First-principles data

## pristine β-Si₃N₄(0001), surface Si atom (bonded to 4 N; 0.6 Å below the adsorbate-free surface's top heavy atom) beside reacted NF3 (split into N (on N) and 3 × F (on Si)), coverage 0.67 × 10¹⁴ cm⁻²
PBEsol ΔSCF on r2SCAN+rVV10 geometries results
remark: its lab check passed, but had no case like this; the surface is metastable, as it has a lower form; other products may be lower
Si 2p3/2 binding energy (referenced to the vacuum level of the adsorbate-free surface, calibrated to one measured line): 107.41 eV
E_B(Si 2p3/2) − E_B(substrate Si 2p3/2): 0.69 eV

## ZnO(101̄0) (wurtzite, clean surface), Si atom (in H4Si2; bonded to 2 H and Si, and to O of the surface; one of 2 alike) of reacted Si2H6 (split into H4Si2 (on O and Zn) and 2 × H (on Zn)), coverage 0.75 × 10¹⁴ cm⁻²
r2SCAN ΔSCF on r2SCAN+rVV10 geometries results
remark: its lab check passed, but had no case like this; other products may be lower
Si 2p3/2 binding energy (referenced to the vacuum level of the adsorbate-free surface, calibrated to one measured line): 106.42 eV

## clean (010)-oriented NiSi surface (Pnma convention, b shorter than a and c), surface Si atom (bonded to 4 Ni and Si, and to S of the adsorbate; level with the adsorbate-free surface's top heavy atom) beside reacted BuSH (split into C4H9S (on Si) and H (on Si)), coverage 0.89 × 10¹⁴ cm⁻²
RPBE ΔSCF on r2SCAN+rVV10 geometries results
remark: its lab check passed, but had no case like this; the thin slab distorts; the surface is metastable, as it has a lower form; other products may be lower
binding energy of the Si 2p3/2 photoemission line (zero at the Fermi level, calibrated using one measured line): 99.65 eV
E_B(Si 2p3/2) − E_B(substrate Si 2p3/2): -0.03 eV

## p(2×2) asymmetric-dimer phase of clean Si₀.₅Ge₀.₅(100), surface Si atom (bonded to Si and 2 Ge, and to In of the adsorbate; 0.4 Å below the adsorbate-free surface's top heavy atom) beside reacted InMe3 (split into CH3In (on Ge and Si), CH3 (on Ge) and CH3 (on Si)), coverage 0.82 × 10¹⁴ cm⁻²
PBEsol ΔSCF on r2SCAN+rVV10 geometries results
remark: its lab check passed, but had no case like this; one random arrangement of the alloy; other products may be lower
Si 2p3/2 binding energy (referenced to the vacuum level of the adsorbate-free surface, calibrated to one measured line): 104.21 eV
E_B(Si 2p3/2) − E_B(substrate Si 2p3/2): -0.08 eV

## pristine p(2×2)-reconstructed Ge(100) with buckled dimers, Si atom (in C4H13N2Si; bonded to H and 2 N, and to Ge of the surface) of the adsorbed product of the step SiH(NMe2)3 → SiH(NMe2)2* + NMe2*, coverage 0.78 × 10¹⁴ cm⁻²
r2SCAN ΔSCF on r2SCAN+rVV10 geometries results
remark: its lab check passed, but had no case like this; the product may have lower forms
Si 2p3/2 binding energy (referenced to the vacuum level of the adsorbate-free surface, calibrated to one measured line): 105.84 eV

## Ru(0001) with a quarter monolayer of atomic oxygen adsorbed at hcp hollows in a (2×2) arrangement, Si atom (in a molecule with no bond to the surface; bonded to O and 3 C) of intact adsorbed SiMe3(OMe), coverage 0.99 × 10¹⁴ cm⁻²
RPBE ΔSCF on r2SCAN+rVV10 geometries results
remark: its lab check passed, but had no case like this; the hole is probably overscreened in this small cell
binding energy of the Si 2p3/2 photoemission line (zero at the Fermi level, calibrated using one measured line): 100.98 eV

## clean Si-Co-Si trilayer-terminated CoSi₂(111), surface Si atom (bonded to 4 Co and 2 Si, and to Ti of the adsorbate; 1.4 Å below the adsorbate-free surface's top heavy atom) beside reacted TiI4 (split into I3Ti (on Co and Si) and I (on Co and Si)), coverage 0.91 × 10¹⁴ cm⁻²
RPBE ΔSCF on r2SCAN+rVV10 geometries results
remark: its lab check passed, but had no case like this; other products may be lower
binding energy of the Si 2p3/2 photoemission line (zero at the Fermi level, calibrated using one measured line): 99.74 eV
E_B(Si 2p3/2) − E_B(substrate Si 2p3/2): 0.25 eV

## bare Cu(100), Si atom (in H8NSi3; bonded to 2 H and N, and to 4 Cu of the surface) of reacted trisilylamine (split into H8NSi3 (on Cu) and H (on Cu)), coverage 0.99 per nm²
r2SCAN ΔSCF on r2SCAN+rVV10 geometries results
remark: its lab check passed, but had no case like this; other products may be lower
binding energy of the Si 2p3/2 photoemission line (zero at the Fermi level, calibrated using one measured line): 100.40 eV

## (2×1)-reconstructed Si(100) surface with each dimer atom capped by one F, surface Si atom (bonded to F and 2 Si, and to C of the adsorbate; 1.4 Å below the adsorbate-free surface's top heavy atom) beside reacted CO2 (inserted into a surface Si-Si bond), coverage 0.85 × 10¹⁴ cm⁻²
PBEsol ΔSCF on r2SCAN+rVV10 geometries results
remark: other products may be lower
Si 2p3/2 binding energy (referenced to the vacuum level of the adsorbate-free surface, calibrated to one measured line): 106.91 eV
E_B(Si 2p3/2) − E_B(substrate Si 2p3/2): 1.27 eV

## bare amorphous InGaZnO4, Si atom (in a molecule with no bond to the surface; bonded to 4 C) of intact adsorbed SiMe4, coverage 0.86 per nm²
HSE06 ΔSCF on r2SCAN+rVV10 geometries results
remark: its lab check passed, but had no case like this; one small patch, and a learned potential made the glass
Si 2p3/2 binding energy (referenced to the vacuum level of the adsorbate-free surface, calibrated to one measured line): 106.24 eV

## bare W(110), Si atom (bonded to 4 O, and to W of the surface) of intact adsorbed Si(OEt)4, coverage 0.88 per nm²
PBEsol ΔSCF on r2SCAN+rVV10 geometries results
remark: its lab check passed, but had no case like this; partly dissociated, with a bond stretched by over 18%; at best metastable, as a reacted form is lower
binding energy of the Si 2p3/2 photoemission line (zero at the Fermi level, calibrated using one measured line): 101.60 eV

## bare (001) surface of C54-TiSi₂, surface Si atom (bonded to Si and 4 Ti, and to Sn of the adsorbate; level with the adsorbate-free surface's top heavy atom; one of 2 alike) beside reacted SnCl4 (split into Cl2Sn (on Si and Ti) and 2 × Cl (on Ti)), coverage 0.64 × 10¹⁴ cm⁻²
RPBE ΔSCF on r2SCAN+rVV10 geometries results
remark: its lab check passed, but had no case like this; the thin slab distorts; the surface is metastable, as it has a lower form; other products may be lower
binding energy of the Si 2p3/2 photoemission line (zero at the Fermi level, calibrated using one measured line): 99.28 eV
E_B(Si 2p3/2) − E_B(substrate Si 2p3/2): 0.21 eV